Calculated properties

Me-amd* + BH* formation from BHN(C(CH3)(NCH3))(CH3)* on a (10-11)-oriented Ru surface, Me-amd: N,N'-dimethylacetamidinate | rev-vdW-DF2 | B-N bond length in the transition state (breaking bond) 2.12 Å | rigid-slab imaginary frequency at the first-order saddle point, given as a positive number 233 1/cm | Bader charge on the adsorbate in the transition state (net) -0.42 e | ΔE_ZPE‡ for the forward reaction -0.03 eV